Calculated properties

crystal & space group & method & bulk modulus B [GPa] \\
\hline
WB2P4 & P63mc & DFT-r2SCAN & 163 \\